DFT results

According to r²SCAN, cubic perovskite strontium hafnium oxide (remark: without LO-TO splitting) has a highest zone-center phonon of 594 cm-1.
According to GGA-PBEsol, Pt2ZnAg (P4/mmm) (ε_biax = -3% in the (001) plane, all other strains zero) (remark: without LO-TO splitting) has a highest zone-center phonon of 239 cm-1.
At the SevenNet-l3i5 (machine-learned potential) level, Ti3Mo3Al2C4 (P3m1) (remark: without LO-TO splitting) shows a highest zone-center phonon of 653 cm-1.
According to WC, hexagonal trisodium antimonide (P63/mmc) ((0001)-plane biaxial strain: -0.75%) (remark: without LO-TO splitting) has a highest zone-center phonon of 206 cm-1.
According to MACE-MPA-0 (machine-learned potential), Cu3Au3Sn2 (P-6m2) (remark: without LO-TO splitting) has a highest zone-center phonon of 164 cm-1.
According to PET-OMat-S (machine-learned potential), Fe2PtNi (Pmmm) (remark: without LO-TO splitting) has a highest zone-center phonon of 273 cm-1.
At the PET-OMAD-S (machine-learned potential) level, a sheet of In3GaSe3S (remark: without LO-TO splitting) shows a highest zone-center phonon of 294 cm-1.
According to PET-OMAD-S (machine-learned potential), Al4Sb3As (Amm2) (ε_biax = +1.6% in the (001) plane, all other strains zero) (remark: without LO-TO splitting) has a highest zone-center phonon of 337 cm-1.
According to GGA-PBEsol, Pb2HfTiO6 (P4/mmm) (remark: without LO-TO splitting) has a highest zone-center phonon of 751 cm-1.
According to Tersoff (force field), GeSi2 (P3m1) (-2.4% biaxial strain in the (11-20) plane) (remark: without LO-TO splitting) has a highest zone-center phonon of 544 cm-1.
At the GGA-PBE level, Pd2SeTe (P-6m2) ((0001)-plane biaxial strain: -2%) (remark: without LO-TO splitting) shows a highest zone-center phonon of 161 cm-1.
At the PET-OMAD-S (machine-learned potential) level, LiRuZn2 (Fm-3m) (remark: without LO-TO splitting) shows a highest zone-center phonon of 405 cm-1.